Calculated properties

According to PET-OMAD-S (machine-learned potential), neutral V_{S} in SnS₂ (tin disulfide) [Fd3̄m, no. 227] (24-atom cell, S-rich) has a defect formation enthalpy ΔH_f of 1.65 eV.
According to GGA-PBEsol, neutral V_{Mg} (site 2 of 3) in Mg₆ZnO₇ [C2/m, no. 12] (42-atom cell, from the pure elements) has a defect formation enthalpy ΔH_f of 8.07 eV.
At the DFT-LDA level, neutral V_{Ga} (site 1 of 2) in γ-gallium selenide [R3m, no. 160] (under -1% of biaxial strain in the (0001) plane, 28-atom cell, Ga-rich) (remark: doubtful: it includes the strain energy of another functional's geometry) shows a defect formation enthalpy ΔH_f of 2.58 eV.
At the r²SCAN level, a neutral Si vacancy (next to 4 Ni) in CoNi3Si8 [Cmmm] (24-atom cell, from the pure elements) shows a defect formation enthalpy ΔH_f of 1.40 eV.
According to PBE+D3(BJ), a neutral Cd vacancy (site 3 of 3) in MgCd3Zn2S6 [P1] (24-atom cell, from the pure elements) (remark: doubtful: it includes the strain energy of another functional's geometry) has a defect formation enthalpy ΔH_f of 4.21 eV.
At the r²SCAN level, a neutral Si-on-Ge antisite in Ge3Si3N8 [P-6] (42-atom cell, from the pure elements) (remark: doubtful: it includes the strain energy of another functional's geometry) shows a defect formation enthalpy ΔH_f of -2.57 eV.
According to PET-MAD-S 1.6 (machine-learned potential), a neutral Pt vacancy in PtAs2 [P-3m1] (27-atom cell, As-rich) (remark: doubtful: it includes the strain energy of another functional's geometry) has a defect formation enthalpy ΔH_f of 0.60 eV.
According to GGA-PBE, neutral Bi_{As} (next to 3 Bi) in Bi₃As₅ [R3m, no. 160] (32-atom cell, Bi-rich) has a defect formation enthalpy ΔH_f of 0.58 eV.
At the GGA-PBEsol level, neutral V_{Cl} in B1 sodium chloride (32-atom cell, Na-rich) shows a defect formation enthalpy ΔH_f of 0.76 eV.
According to r²SCAN, neutral Ga_{Sb} (site 5 of 5) in Ga₆PSb₅ [P1, no. 1] (24-atom cell, from the pure elements) (remark: doubtful: it includes the strain energy of another functional's geometry) has a defect formation enthalpy ΔH_f of 1.13 eV.
At the r²SCAN level, neutral V_{Al} (next to 8 Al, 1 Nb and 3 Ti) in TiNbAl₆ [C2/m, no. 12] (24-atom cell, from the pure elements) (remark: doubtful: it includes the strain energy of another functional's geometry) shows a defect formation enthalpy ΔH_f of 2.91 eV.
At the DFT-LDA level, neutral Ca_{Mg} in CaMg₃O₈ [R3̄, no. 148] (24-atom cell, from the pure elements) shows a defect formation enthalpy ΔH_f of -0.33 eV.
At the r²SCAN level, a neutral Fe interstitial in Zr2Fe [I4/mcm] (24-atom cell, Fe-rich) shows a defect formation enthalpy ΔH_f of 1.07 eV.
At the GGA-PBEsol level, a neutral Rb vacancy in RbNiCl3 [P63/mmc] (30-atom cell, from the pure elements) (remark: doubtful: it includes the strain energy of another functional's geometry) shows a defect formation enthalpy ΔH_f of 4.47 eV.
At the GGA-PBEsol level, a neutral Cu interstitial in hexagonal La2O3 [P-3m1] (30-atom cell, La-rich) shows a defect formation enthalpy ΔH_f of 4.13 eV.
At the GGA-PBE level, a neutral W vacancy (site 3 of 3) in TiW2 [Cmmm] (36-atom cell, W-rich) shows a defect formation enthalpy ΔH_f of 3.22 eV.
According to GGA-PBEsol, neutral V_{Al} (next to 11 Al, 2 Cu and 2 Pt) in RuPtCu₂Al₈ [C222, no. 21] (36-atom cell, from the pure elements) has a defect formation enthalpy ΔH_f of 1.33 eV.
At the SevenNet-0 (machine-learned potential) level, a neutral H vacancy (site 1 of 2) in LiHS [Pmc21] (24-atom cell, from the pure elements) shows a defect formation enthalpy ΔH_f of 1.16 eV.
According to GGA-PBEsol, a neutral Al-on-Ta antisite in TiTa2NbAl12 [Pmmm] (32-atom cell, from the pure elements) has a defect formation enthalpy ΔH_f of 2.18 eV.
At the GGA-PBEsol level, a neutral Ni vacancy (next to 2 Fe, 2 Mn, 4 Ni and 4 Pd) in MnFe2Pd3Ni6 [Pm] (24-atom cell, from the pure elements) shows a defect formation enthalpy ΔH_f of 1.60 eV.
At the GGA-PBE level, neutral V_{Hg} in CdHgZnSe₃ [Imm2, no. 44] (30-atom cell, from the pure elements) (remark: doubtful: it includes the strain energy of another functional's geometry) shows a defect formation enthalpy ΔH_f of 1.58 eV.
According to GGA-PBE, neutral V_{O} in cobalt blue (CoAl₂O₄) (28-atom cell, from the pure elements) (remark: doubtful: it includes the strain energy of another functional's geometry) has a defect formation enthalpy ΔH_f of 5.67 eV.
At the PET-OMat-S (machine-learned potential) level, neutral Siᵢ in Ge₃Si₅ [Pm, no. 6] (32-atom cell, Ge-rich) shows a defect formation enthalpy ΔH_f of 3.46 eV.
According to GGA-PBEsol, neutral V_{Sc} (next to 2 Se and 4 Te) in GeSc₂SeTe₃ [Imm2, no. 44] (35-atom cell, from the pure elements) has a defect formation enthalpy ΔH_f of 4.17 eV.